Simulation summary

compound & symmetry & theory & result & experimental value \\
\hline
B2 HfRu & - & DFT (PBE) & density of states within about 0.2 eV of the Fermi energy 0.215 states/eV per atom; Fermi velocity averaged over the Fermi surface 6.617 10⁵ m/s; orientationally averaged unscreened plasma frequency 4.407 eV; bulk resistivity × MFP, directional mean 20.77 10⁻¹⁶ Ω m² & - \\
AsCHfZr & P3m1 & r2SCAN meta-GGA & density of states within about 0.2 eV of the Fermi energy 0.567 states/eV per atom; Fermi velocity averaged over the Fermi surface 3.274 10⁵ m/s; orientationally averaged unscreened plasma frequency 3.471 eV; basal-plane Drude plasma energy ħω_p 3.845 eV; c-axis Drude plasma frequency 2.563 eV; bulk resistivity × MFP, directional mean 15.13 10⁻¹⁶ Ω m² & - \\
CN2Nb2Ti & I4/mmm & RPBE & density of states within about 0.2 eV of the Fermi energy 0.356 states/eV per atom & - \\
rock-salt CTi & Fm-3m & DFT-LDA & density of states within about 0.2 eV of the Fermi energy 0.149 states/eV per atom; Hill shear modulus 197.1 GPa; isotropic Young's modulus in the Voigt–Reuss–Hill (VRH) scheme 480.2 GPa; elastic constant C11 592.7 GPa; elastic constant C12 129.7 GPa; elastic constant C44 177.0 GPa & shear modulus 187 GPa (single-crystal shear modulus on the glide plane), Young's modulus 430 GPa (rocksalt), C11 524.5 GPa (single crystal, 298 K), C12 113 GPa (NaCl structure), C44 175 GPa (NaCl structure) \\